First-principles data

Compound, Symmetry, Case, Theory, Remark, IP [eV]
AgYS2, "P2/m, monoclinic", "(100) facet, film thickness 19.4 Å", GGA-PBEsol, -, 5.1
GaFeCsF6, "P312, trigonal", "(11-20) facet, film thickness 8.1 Å", r²SCAN, -, 4.3
ZrS2Br2, "P-1, triclinic", "ultrathin sheet, 4 ML", HSE06+D3(BJ), doubtful: the cell may not be fully relaxed, 6.7
SiS2, -, "(010) slab, t ≈ 12 Å, outermost S atoms replaced with O", DFT-LDA, -, 6.8
ZnKP, -, "(11-20) slab, ~10 Å thick, indexed on the ordered crystal's axes, outermost K replaced by Cs", GGA-PBEsol, -, 3.2
AmOCl, "P4/nmm, tetragonal", "(101) facet, film thickness 13.6 Å", PBEsol+U, -, 5.2
monoclinic ScOF, "P21/c, monoclinic", "(010) facet, film thickness 7.7 Å", DFT-LDA, -, 4.2
TlCdFBr2, P21/m, "sheet, 2 layers", HSE, -, 7.2